Computed values

* alpha-BeO, defect pair of a F-on-O substitution and interstitial H, charge state 0, Cs symmetry: HSE06 at r2SCAN's lattice mean H–Be distance (defect H to 2 Be neighbours) 1.383 Å, mean F–Be distance (defect F to 2 Be neighbours) 1.558 Å